Simulation summary

We ran r2SCAN+rVV10 in VASP on pyridine adsorbed on Ge(111), with one H on each top Ge atom (coverage 0.80 per nm², intact) (remark: not checked against measurements) and found that its adsorption energy (negative if bound) is -0.32 eV.
We ran optB88-vdW//rev-vdW-DF2 on AlCpCl2 adsorbed on Al/Cu-terminated θ-CuAl2(101) (remark: the same calculation in rev-vdW-DF2 missed its lab check) and found that its adsorption energy (negative if bound) is -1.74 eV and its formation energy (against Al(s), CH4(g), HCl(g) and H2(g)) is 1.68 eV.
When CH₃* on Si-terminated C54-TiSi₂(111) with 1.7 preadsorbed C₆H₆* per nm² (1.82 nm² cell) is calculated with r2SCAN+rVV10//rev-vdW-DF2 (remark: the same calculation in rev-vdW-DF2 missed its lab check on clean surfaces), the adsorption energy (negative if bound) is -2.05 eV.
We ran HSE06-D3//r2SCAN+rVV10 on O₂ adsorbed on the hydroxylated (11̄02) surface of α-Al₂O₃ carrying 4.1 terminal and 4.1 bridging OH per nm² (coverage 0.82 per nm², intact) (remark: not checked against measurements) and found that its adsorption energy (negative if bound) is -0.11 eV.
We ran optB88-vdW//rev-vdW-DF2 on Co(tmeda)Cl2 adsorbed on Co/Si-terminated CoSi(100) precovered with 20.5 Co per nm² (1.56 nm² cell, tmeda: tetramethylethylenediamine) (remark: the same calculation in rev-vdW-DF2 missed its lab check on clean surfaces; an adsorbed state may be short-lived; it may split as it lands) and found that its adsorption energy (negative if bound) is -3.27 eV.
We ran HSE06-D3//r2SCAN+rVV10 on SiMe3(NHSiMe3) adsorbed on aminated monoclinic HfO2(001), with 3.8 bridging NH2 and 3.8 bridging OH per nm² (coverage 0.95 per nm², intact) (remark: not checked against measurements; the surface is metastable, as it has a lower form) and found that its adsorption energy (negative if bound) is -1.14 eV.
We ran RPBE//rev-vdW-DF2 on Rh(hfac)(CO)2 adsorbed on Rh(111) precovered with 10.2 Si per nm² (1.57 nm² cell, hfac: hexafluoroacetylacetonate) (remark: the same calculation in rev-vdW-DF2 missed its lab check on clean surfaces; the surface itself rearranges) and found that its adsorption energy (negative if bound) is -1.07 eV.
When MoF₆ on C-type (bixbyite) In₂O₃(111) after fluorination to 3.4 bridging F per square nanometre (coverage 0.56 per nm², intact) is calculated with r2SCAN+rVV10 (remark: not checked against measurements; at best metastable, as a reacted form is lower in r2SCAN+rVV10; a bond of the surface opens), the adsorption energy (negative if bound) is -1.77 eV.
When AlF₂I on aluminum-terminated D0₂₃-structured ZrAl₃(110) is calculated with r2SCAN+rVV10//rev-vdW-DF2 (remark: the same calculation in rev-vdW-DF2 missed its lab check), the adsorption energy (negative if bound) is -2.65 eV and the formation energy (against Al(s), HF(g), HI(g) and H2(g)) is -6.12 eV.
We ran vdW-DF2 on an otherwise clean Ni(100) slab with adsorbed Hf(N(CH3)2)4 (coverage 1.04 per nm², intact) (remark: the same calculation in r2SCAN+rVV10 missed its lab check) and found that its adsorption energy (negative if bound) is -1.62 eV.
We ran optB88-vdW//rev-vdW-DF2 on TiI₄/Al-terminated Al₃Ti(110) with an Ti precoverage of 17.9 nm⁻² (1.4 nm² cell) (remark: the same calculation in rev-vdW-DF2 missed its lab check on clean surfaces; the program warned about an electronic state; it may split as it lands) and found that its adsorption energy (negative if bound) is -7.04 eV and its change in adsorption energy from the clean surface (positive if weaker) is -4.62 eV.
We ran RPBE//rev-vdW-DF2 on TiCpCl3 adsorbed on Al-terminated γ-TiAl(110) precovered with 3.7 CH3CH(CH2)CH3 per nm² (1.37 nm² cell) (remark: the same calculation in rev-vdW-DF2 missed its lab check on clean surfaces; the surface itself rearranges; may include a further rebuilding of the surface) and found that its adsorption energy (negative if bound) is 0.43 eV.